Simulation summary

zinc-blende InP in F-43m, S migration by the interstitial mechanism, path: the lowest for long-range travel, charge 0
functional: HSE06
remark: the same calculation in r2SCAN missed its lab check
volume of migration, defined as +∂Em/∂p: 2.7 Å^3
strain derivative of the migration barrier for biaxial strain in the (001) plane (tensile positive), minimum over orientations: -38 meV/%
maximum ∂Em/∂ε_biax over orientations, (001) plane, tensile strain positive: 43 meV/%
lower limit over orientations of the slope of hopping barrier versus tensile strain, uniaxial loading along [110]: -19 meV/%
(∂Em/∂ε)_max over orientations, uniaxial stress along [110], tension positive: 53 meV/%